formula & space group & case & functional & remark & result \\
\hline
Cu2HgSiS4 & Pmn21 & Sb substituting for Cu, 1 in 8 & r2SCAN meta-GGA & doubtful: the cells may differ in a second way, such as a distortion that only some of them made, so their differences needn't come from the stated change & average bond length at the dopant site (4 nearest neighbors) 2.668 angstrom \\
tungsten titanium oxide WTiO$_{4}$ & I$\bar{4}$m2 & - & PBEsol+DMFT & - & largest persistent d-electron local moment in the paramagnet 0.042 Bohr magnetons; largest equal-time local magnetic moment of any d shell 1.240 Bohr magnetons \\
Ca2Rh3As & R-3m & - & SOGGA & - & average DOS within approximately ±0.4 eV of the Fermi level 0.556 states/eV per atom \\
Pb3SSeTe & C2/m & (100) surface, 6.5 Å film & SevenNet-0 (machine-learned potential) & - & surface energy per unit area 0.33 J m-2 \\
Mn-Fe-Ni compound MnFe$_{6}$Ni$_{7}$ & P4/mmm & gold dopant on a nickel site (site 2 of 4), doped with 14.3% gold & r2SCAN meta-GGA & - & average DOS within approximately ±0.4 eV of the Fermi level 0.588 states/eV per atom; spin polarisation in the vicinity of the Fermi level -51.93 %; maximum local spin moment 3.555 Bohr magnetons \\
cadmium indium oxide CdIn$_{2}$O$_{4}$ & I4$_{1}$/amd & calcium dopant on a cadmium site, 1 out of 4 & PET-OMat-S (machine-learned potential) & - & substitutional energy -3.87 eV \\
Cs2CaCdI6 & - & (10-10) film, about 7 Å thick & HSE06 hybrid DFT & - & theoretical lowest direct bandgap 3.706 eV \\
V-W compound V$_{3}$W & Fm$\bar{3}$m & neutral hydrogen in an interstitial position, 32-atom supercell, W-rich conditions & HSE06 hybrid DFT & doubtful: it includes the strain energy of another functional's geometry & formation enthalpy -0.51 eV \\
Mg-Sn compound MgSn$_{2}$ & C2/m & (100) surface plane, 9.5 Å thick film & DFT (PBEsol) & - & theoretical bandgap 0.00 eV \\
ST12 Ge & - & tantalum substitutional (site 2 of 2), doped with 8.33% tantalum & HSE06 hybrid DFT & - & theoretical energy separation between the highest filled and lowest empty states 0.000 eV \\
ZnSiSb2 & I-42d & (110) surface, 8.5 Å film & r2SCAN+D4 & - & E$_{vac}$ − E$_{CBM}$ 4.60 eV \\
Sr-Au-In compound SrAu$_{2}$In & R$\bar{3}$m & tin dopant on an indium site, 1 out of 8 & WC & - & average DOS within approximately ±0.4 eV of the Fermi level 0.456 states/eV per atom \\